Computed values

Task: estimate the rev-vdW-DF2 result for the reaction RuO(CH2CHCHCH2)* → RuO* + CH2CHCHCH2* on Ru(10-11).
Answer: Ru-C distance in the transition state (breaking bond) 3.20 Å, magnitude of the transition state's imaginary frequency (rigid slab) 81 cm-1, net Bader charge on the adsorbate in the transition state -1.14 e and zero-point correction to the forward barrier -0.11 eV